First-principles data

| Formula | Symmetry | System | Theory | Remark | Result |
|---|---|---|---|---|---|
| Ga3AlN3As | P3m1 | +3.6% shear strain between [1-100] and [11-20] | PET-OMat-S (machine-learned potential) | - | frequency of the lowest Γ-point optical mode (negative values denote imaginary frequencies) 64.02 cm^-1 |
| tetragonal PV | I41md, no. 109 | on the lattice of WP | PET-OMat-S (machine-learned potential) | without LO-TO splitting | highest phonon wavenumber at q = 0 (without LO–TO splitting) 339 cm^-1 |
| rhombohedral AsBN4Si | R3, no. 146 | - | PBEsol | - | electron effective mass m* 0.90 m0 |
| BaSrMgB2S6 | Cm | +2% biaxial strain in the (100) plane, other dimensions held | PBEsol | - | elastic strain energy 6.380 meV/atom; ⟨σ∥⟩ (tension positive) 2.287 GPa |